First-principles data

(2×1)-reconstructed Ge(100) surface with one Ge–OH and one Ge–H per dimer, all Ge–OH on the same side of the row, surface Ge atom (bonded to 3 Ge, and to O of the adsorbate; 1.6 Å below the adsorbate-free surface's top heavy atom) beside reacted hexafluoroacetylacetone (enol) (turned into C5H3F6O3 (with OH from the slab, on Ge)), coverage 0.78 per nm² by r2SCAN ΔSCF on r2SCAN+rVV10 geometries (remark: its lab check passed, but had no case like this; a 3p hole stands in for the 3d one; other products may be lower) => Ge 3d5/2 core ionization energy (relative to the vacuum level of the surface with no adsorbate, calibrated using one experimental peak) 34.50 eV, germanium 3d5/2 core-electron binding energy shift (ΔCEBE) from the same level in the substrate 0.66 eV, Ge 3d5/2 BE shift from the substrate line (initial-state part only) 0.44 eV, core-hole screening contribution to the Ge 3d5/2 BE shift relative to the substrate signal 0.22 eV